Simulation summary

We ran r²SCAN+rVV10 on the (101) surface of anatase TiO2 [I41/amd] and found that its surface energy is 0.85 J/m^2. Experimentally, TiO2 (anatase, I41/amd) has a mean surface energy of 0.7 J/m².
When the Ga₉Ru₅Y₂(1 0 3) surface [I4/mmm] is calculated with DFT-r2SCAN, the surface energy is 1.57 J/m^2.
We ran DFT-r2SCAN on the Ni₂SmSb₂(1 0 3) surface [P4/nmm] (spin polarization neglected) and found that its surface energy is 0.88 J/m^2.
We ran DFT-r2SCAN on the (101) surface of AgCuHgGeTe4 [I-4] and found that its surface energy is 0.29 J/m^2.